## rhombohedral TaZr<sub>3</sub>N<sub>4</sub> (tantalum zirconium nitride) in R-3m
r²SCAN+rVV10 results
cell volume per atom: 12 Å3/atom

## orthorhombic InAuO (indium gold oxide) in Pma2
optB88-vdW results
cell volume per atom: 21 Å3/atom